Compound & Case & Theory & Remark & Result \\
\hline
ZnTe (space group F-43m) doped with 5.6×10²⁰ cm⁻³ Br occupying 3.12% of the Te sublattice & periodic array of neutral dopants, at the undoped r2SCAN+rVV10 lattice, no spin-orbit coupling & HSE06 on r²SCAN geometries & this method missed its lab check; the Fermi level is uncertain; the sampled k-points may miss some valleys & E$_{F}$ − E$_{V}$ 2.893 eV; optical band gap widening 0.676 eV \\
Si3Ge (P-4m2) with Bi on 1.56% of the Ge sites (1.9×10²⁰ cm⁻³) & ordered alloy, periodic array of neutral dopants, at the undoped r2SCAN lattice, no spin-orbit coupling & TASK on r²SCAN geometries & the same calculation in HSE06 missed its lab check; the sampled k-points may miss some valleys & E$_{F}$ − E$_{V}$ 0.944 eV; electron effective mass from the plasma frequency 0.448 m_e; Drude plasma frequency 0.762 eV \\
ZnSe (space group F-43m) doped with I to 1.4×10²¹ cm⁻³ (6.25% substitution of Se) & periodic array of neutral dopants, at the undoped r2SCAN lattice, no spin-orbit coupling & LAK on r²SCAN geometries & the same calculation in HSE06 missed its lab check; the sampled k-points may miss some valleys & E$_{F}$ − E$_{V}$ 3.569 eV; optical band gap widening 1.392 eV; electron effective mass from the plasma frequency 0.412 m_e; Drude plasma frequency 2.15 eV \\
α-Ga$_{2}$O$_{3}$ (R-3c) with Si at 3.12% of the Ga positions and a dopant density of 1.3 × 10²¹ /cm³ & periodic array of neutral dopants, at the undoped r2SCAN lattice, no spin-orbit coupling & DFT-r2SCAN & the same calculation in HSE06 missed its lab check & E$_{F}$ − E$_{V}$ 4.725 eV; electron effective mass from the plasma frequency 0.443 m_e; Drude plasma frequency 2.01 eV \\
In2O3 (Ia-3) with I on 1.04% of the O sites (4.8×10²⁰ cm⁻³) & periodic array of neutral dopants, at the undoped r2SCAN lattice, no spin-orbit coupling & TASK on r²SCAN geometries & the same calculation in HSE06 missed its lab check & E$_{F}$ − E$_{V}$ 3.419 eV; optical band gap widening 0.763 eV; electron effective mass from the plasma frequency 0.346 m_e; Drude plasma frequency 1.38 eV \\